bronze-phase titanium(IV) oxide, (100)-plane biaxial strain: -0.75%
functional: PBEsol
energy difference ΔE with respect to the unstrained lattice: 1.389 meV per atom
mean biaxial stress (tension positive): -2.252 GPa

cubic perovskite caesium lead fluoride, (001)-plane biaxial strain: +0.75%
functional: MACE-MPA-0 (machine-learned potential)
energy difference ΔE with respect to the unstrained lattice: 0.723 meV per atom
mean biaxial stress (tension positive): 0.642 GPa

HfZrO₄ (hafnium zirconate) (space group P-4m2, no. 115), (001)-plane biaxial strain: -0.8%
functional: PBE
energy difference ΔE with respect to the unstrained lattice: 2.746 meV per atom
mean biaxial stress (tension positive): -4.496 GPa

Si2GeSn (space group P3m1), +1.5% uniaxial strain along [0001], other dimensions held
functional: MACE-MPA-0 (machine-learned potential)
energy difference ΔE with respect to the unstrained lattice: 2.305 meV per atom
uniaxial tensile stress (negative in compression): 1.958 GPa

MgZnO₂ (space group Pmc2₁, no. 26), +4.5% [001]/[100] shear strain
functional: vdW-DF
energy difference ΔE with respect to the unstrained lattice: 3.601 meV per atom
σ_shear: 2.019 GPa

BiNb2Ge2Sb (space group P4mm), +1.6% biaxial strain in the (100) plane
functional: PET-MAD-S 1.6 (machine-learned potential)
energy difference ΔE with respect to the unstrained lattice: 5.950 meV per atom
mean biaxial stress (tension positive): 2.892 GPa

HfSe₂ (hafnium(IV) selenide), two-dimensional (2D) nanosheet, biaxially strained in plane by -1%
functional: PET-OMAD-S (machine-learned potential)
energy difference ΔE with respect to the unstrained lattice: 2.319 meV per atom
mean in-plane 2D stress (positive = tensile): -1.005 N/m

TaNb₂VO₁₀ (space group Pm, no. 6), uniaxial [010] strain of +2%
functional: PET-MAD-S 1.6 (machine-learned potential)
energy difference ΔE with respect to the unstrained lattice: 3.147 meV per atom
uniaxial tensile stress (negative in compression): 3.810 GPa

GaP (space group R-3m), +1.5% biaxial strain in the (0001) plane, other dimensions held
functional: GFN1-xTB (tight binding)
energy difference ΔE with respect to the unstrained lattice: 4.096 meV per atom
mean biaxial stress (tension positive): 1.755 GPa

AuCu₉Ga₂ (space group P3m1, no. 156), (0001)-plane biaxial strain: -1.6%
functional: PBE
remark: doubtful
energy difference ΔE with respect to the unstrained lattice: 4.093 meV per atom

RbBa4Sb3O (space group I4/mcm), -1% biaxial strain in the (001) plane
functional: PBE
energy difference ΔE with respect to the unstrained lattice: 1.310 meV per atom
mean biaxial stress (tension positive): -0.514 GPa

KNbO3 (space group Pm-3m), +1.2% uniaxial strain along [111]
functional: PBE
energy difference ΔE with respect to the unstrained lattice: 1.306 meV per atom
uniaxial tensile stress (negative in compression): 2.853 GPa

Ag₃Cu₃Sn₂ (space group Pmm2, no. 25), (001)-plane biaxial strain: -1%
functional: MACE-MPA-0 (machine-learned potential)
energy difference ΔE with respect to the unstrained lattice: 0.898 meV per atom
mean biaxial stress (tension positive): -0.837 GPa

cubic trisilicon tetranitride, (001) in-plane biaxial strain of +1.6%, no out-of-plane cell relaxation
functional: PBEsol
remark: doubtful
energy difference ΔE with respect to the unstrained lattice: 9.144 meV per atom

In2CTe (space group R3m), -0.75% uniaxial strain along [0001]
functional: SevenNet-l3i5 (machine-learned potential)
energy difference ΔE with respect to the unstrained lattice: 0.317 meV per atom
uniaxial tensile stress (negative in compression): -0.547 GPa

HfTi₂Si₂ (space group I4/mmm, no. 139), (110)-plane biaxial strain: -1.2%
functional: PET-OMat-S (machine-learned potential)
energy difference ΔE with respect to the unstrained lattice: 3.982 meV per atom
mean biaxial stress (tension positive): -3.287 GPa

coesite (SiO2) (space group C2/c), +1.5% biaxial strain in the (001) plane
functional: r2SCAN
energy difference ΔE with respect to the unstrained lattice: 3.021 meV per atom
mean biaxial stress (tension positive): 3.201 GPa

α-caesium chloride (space group Pm-3m, no. 221), (001)-plane biaxial strain: -1.5%
functional: AM05
energy difference ΔE with respect to the unstrained lattice: 2.014 meV per atom
mean biaxial stress (tension positive): -0.636 GPa

Pb₃S₂Se (space group P-3m1, no. 164), uniaxial [0001] strain of -0.75%
functional: PBEsol
energy difference ΔE with respect to the unstrained lattice: 0.257 meV per atom
uniaxial tensile stress (negative in compression): -0.382 GPa

Pd₂Au₂In₃Sn (space group Amm2, no. 38), uniaxial [001] strain of +1.2%
functional: PBEsol
remark: doubtful
energy difference ΔE with respect to the unstrained lattice: 0.723 meV per atom

CuAlTi₂O₆ (space group R3, no. 146), uniaxial [1-100] strain of -2%
functional: PBE
energy difference ΔE with respect to the unstrained lattice: 2.858 meV per atom
uniaxial tensile stress (negative in compression): -4.560 GPa

SiGe (space group Ama2, no. 40), uniaxial [100] strain of +0.8%
functional: LDA
energy difference ΔE with respect to the unstrained lattice: 0.632 meV per atom
uniaxial tensile stress (negative in compression): 1.225 GPa

NdCd (space group Pm-3m, no. 221), (110)-plane biaxial strain: -1%
functional: SevenNet-l3i5 (machine-learned potential)
energy difference ΔE with respect to the unstrained lattice: 1.553 meV per atom
mean biaxial stress (tension positive): -0.877 GPa

NiCu₃ (space group R-3m, no. 166), (0001)-plane biaxial strain: +1%
functional: CHGNet 0.3.0 (machine-learned potential)
energy difference ΔE with respect to the unstrained lattice: 1.945 meV per atom
mean biaxial stress (tension positive): 2.590 GPa